* PtS (space group P42/m): HSE06 hybrid DFT calculated band gap 1.26 eV; vs measured: PtS (P42/mmc): optical gap 0.8 eV (300 K, direct)
* ε-Ti2N, (100)-plane biaxial strain: +2.4%, cell clamped out of plane: r2SCAN meta-GGA calculated band gap 0.00 eV
* C10H18Br2N4S2Sn (space group P-1): PET-OMat-S+D3(BJ) (machine-learned potential) lowest zone-center optical phonon frequency (negative if imaginary) 33.41 1/cm
* Mg3Ga2O6 (space group R3m), with the lattice vectors of Mg3In2O6: r2SCAN meta-GGA (remark: doubtful) mh* (harmonic average over directions) 3.330 mₑ
* Ca2Ti2As2OCl2 (space group I4/mmm), -0.75% biaxial strain parallel to (001): HSE06 hybrid DFT maximum spin magnetic moment on a single atom 0.768 μB
* La2TiGeO7 (space group Cmc21), strained +4.5% in shear between [001] and [100]: r2SCAN meta-GGA (remark: doubtful) mh* (harmonic average over directions) 3.099 mₑ
* ordered In0.6Al0.4As0.4Sb0.6 (space group R3m): r2SCANh calculated band gap 0.30 eV
* HfS3 (space group P21/m), -1.5% strain applied along the [100] axis: r2SCAN+D3(BJ) volume 20.0 A^3/atom
* V2Ta3Si4 (space group P21/c): PET-OMat-S (machine-learned potential) (remark: without LO-TO splitting) maximum zone-center phonon frequency (no LO-TO splitting) 495 1/cm
* ScMnPb (space group Pnma): GGA-PBEsol net magnetization 0.00 Bohr magnetons per atom
* Sr3Lu4O9 (space group R3): r2SCAN meta-GGA ΔEf -3.53 eV atom⁻¹
* CeZnIn (space group P63/mmc): r2SCAN meta-GGA (remark: doubtful: it relaxed to a cell whose proportions differ from the given one's by over 8%) net magnetization 0.40 Bohr magnetons per atom
* Sc2AgLi (space group Cmcm), with the lattice vectors of Sc2AgZn: WC calculated band gap 0.00 eV
* SnTiF6 (space group Fm-3m): GGA-PBEsol volume 19.1 A^3/atom
* Rb2AgLaCl6 (space group Fm-3m), -0.75% biaxial strain in the (110) plane: PET-MAD-S 1.6 (machine-learned potential) volume 32.3 A^3/atom
* Na2BeGeSb2 (space group P3m1): GGA-PBEsol lowest zone-center optical phonon frequency (negative if imaginary) 32.07 1/cm, energy at which optical absorption first reaches 10 per micrometre 1.452 eV, reflectance at 589 nm 48.05 %, real refractive index (589 nm) 4.255, absorption index k at 589 nm 2.269, real refractive index (193 nm) 0.733
* NiSi (space group Pmmn), strained +1.8% in shear between [010] and [100]: optB86b-vdW average DOS within approximately ±0.2 eV of the Fermi level 0.290 states/eV per atom, mean magnitude of the group velocity on the Fermi surface 5.826 10⁵ m/s, E_strain 1.420 meV/atom, shear stress component 2.176 GPa
* GaBiSe2Te (space group P3m1), +0.8% biaxial strain parallel to (0001): rev-vdW-DF2 volume 27.4 A^3/atom
* Ni5AgCu4Sb2 (space group Cm): HSE06 hybrid DFT ΔEf -0.04 eV atom⁻¹
* Ni2Ag2Cu3Al3 (space group Cm), at 6 GPa: r2SCAN meta-GGA average DOS within approximately ±0.2 eV of the Fermi level 0.360 states/eV per atom
* Rb3TaCO8 (space group Cm): DD-r2SCANH calculated minimum direct energy gap 8.461 eV
* AgCo3CuAl3 (space group P4mm): MACE-MPA-0 (machine-learned potential) lowest zone-center optical phonon frequency (negative if imaginary) 74.79 1/cm
* LaFeSi2 (space group Cmcm): GGA-PBEsol calculated band gap 0.00 eV
* NiPtBi3 (space group P21/m), +1.5% strain applied along the [001] axis: HSE06 hybrid DFT average DOS within approximately ±0.2 eV of the Fermi level 0.401 states/eV per atom, E_strain 0.409 meV/atom, uniaxial stress (tension positive) 0.635 GPa
* Ba2CaRuSe6 (space group I4/m), (001)-plane biaxial strain: +2.4%, cell clamped out of plane: GGA-PBEsol average DOS within approximately ±0.2 eV of the Fermi level 0.768 states/eV per atom, spin polarization near EF -31.97 %, maximum spin magnetic moment on a single atom 0.637 μB, E_strain 12.19 meV/atom, avg. in-plane stress (+ = tension) 2.764 GPa
* Cd6S5Te (space group R3): GGA-PBEsol ΔEf -0.56 eV atom⁻¹
* ordered YSc1.5Ga0.5N3 (space group Pm): GGA-PBEsol ΔEf -1.62 eV atom⁻¹
* ordered Al0.5Ga0.5VO4 (space group Cm), with the lattice vectors of AlGaNb2O8: r2SCAN meta-GGA (remark: doubtful) conduction-band effective mass 3.15 mₑ
* V5Ru2Fe (space group I4/mmm): SCAN (remark: doubtful: it includes the strain energy of another functional's geometry) ΔEf -0.32 eV atom⁻¹
* B2PSb (space group I-42d), with the lattice vectors of B2PAs: GGA-PBEsol bulk modulus K 225 GPa
* V3Fe2 (space group C2/m): GGA-PBEsol ΔEf -0.14 eV atom⁻¹
* LaRuCrSi2 (space group I-4m2): GGA-PBEsol net magnetization 0.41 Bohr magnetons per atom